According to PBEsol, Mn2Co4AlGe [P4/mmm] (1 + 1 superlattice) has a DOS within ~0.4 eV of EF of 0.483 states/eV per atom, a spin polarization near EF of 72.08 %, a largest on-site spin moment of 2.804 μ_B, a magneto-crystalline anisotropy energy per atom (positive values indicate an easy axis) of 0.002 meV/atom, a magneto-crystalline anisotropy energy (MAE) per volume (positive values favour an easy axis) of 0.024 MJ/m³ and an orbital moment of the most magnetic element of 0.015 μ_B.
At the r²SCAN level, ordered Sc2MnFeSi1.5Ge0.5 [No. 6] (4/4 SL) shows a DOS within ~0.4 eV of EF of 0.671 states/eV per atom, a spin polarization near EF of -20.49 % and a largest on-site spin moment of 3.636 μ_B.
According to HSE06, W6SnPb [No. 200] (1/1 SL) has a DOS within ~0.4 eV of EF of 0.409 states/eV per atom.
According to PBEsol, V2Cr2GaSnC2 [No. 164] (2/2 SL) has a DOS within ~0.4 eV of EF of 0.842 states/eV per atom, a spin polarization near EF of 2.00 % and a largest on-site spin moment of 0.437 μ_B.
According to mTASK, Ta4Al3Si3 [No. 10] (1/1 SL) has a DOS within ~0.4 eV of EF of 0.394 states/eV per atom.
According to AM05, Ti2AgAu [No. 25] (1/1 SL) has a DOS within ~0.4 eV of EF of 1.254 states/eV per atom and a spin polarization near EF of 3.29 %.
At the HSE06 level, Nb3Ta2Mo2 [No. 166] shows a DOS within ~0.4 eV of EF of 0.779 states/eV per atom.
At the TM level, ZrScCu2Si2 [P21/m] (1 + 1 superlattice) shows a DOS within ~0.4 eV of EF of 0.463 states/eV per atom.